Calculated properties

HSEsol predicts that a (001) slab of BaMg2Au (about 13 Å thick (on the ordered crystal's own axes), with In for the outermost Mg) has a density of states within about 0.2 eV of the Fermi energy of 0.545 states/eV per atom.